Computed values

At the r2SCAN+rVV10 level, a single argon atom on an unsupported h-BN monolayer missing one nitrogen atom (the relaxed defect's two sides differ, and one is called the upper) shows a ΔZPE at the permeation transition state relative to the gas phase of 0.038 eV.

At the r2SCAN+rVV10 level, one He atom on free-standing monolayer 1H-WS2 with two S vacancies, one in each face and as close as they can be (remark: bonds of the sheet break open) shows a ΔZPE at the permeation transition state relative to the gas phase of 0.102 eV.

According to r2SCAN+rVV10, an isolated Ne atom on unsupported monolayer WS2 (1H phase) with one upper-surface S vacancy has a ΔZPE at the permeation transition state relative to the gas phase of 0.060 eV.

According to r2SCAN+rVV10, a free-standing porous h-BN monolayer (one six-atom ring missing, 6 edge atoms capped with one H each) interacting with a single O2 molecule (remark: the molecule can also react with the sheet) has a ΔZPE at the permeation transition state relative to the gas phase of 0.036 eV.

According to r2SCAN+rVV10, one Ne atom on free-standing monolayer 1H-MoS2 with one Mo vacancy has a ΔZPE at the permeation transition state relative to the gas phase of 0.039 eV.

At the r2SCAN+rVV10 level, one He atom on free-standing graphene with a six-atom hole (one ring) whose 6 rim atoms are replaced by N shows a ΔZPE at the permeation transition state relative to the gas phase of 0.025 eV.

At the r2SCAN+rVV10 level, a single H2S molecule on freestanding graphene with a pore formed by removing one six-carbon ring and substituting N for the 6 edge atoms (remark: the molecule can also react with the sheet) shows a ΔZPE at the permeation transition state relative to the gas phase of 0.053 eV.

At the r2SCAN+rVV10 level, atomic argon (one atom) on free-standing pristine ML 1H-WS2 shows a ΔZPE at the permeation transition state relative to the gas phase of 0.060 eV.

At the r2SCAN+rVV10 level, one Kr atom on free-standing monolayer h-BN with a four-atom hole (one N and its three neighbours) whose 6 rim atoms are replaced by O shows a ΔZPE at the permeation transition state relative to the gas phase of 0.023 eV.

According to r2SCAN+rVV10, one Xe atom on free-standing graphene with a ten-atom hole (two fused rings) whose 8 rim atoms each carry one H has a ΔZPE at the permeation transition state relative to the gas phase of 0.011 eV.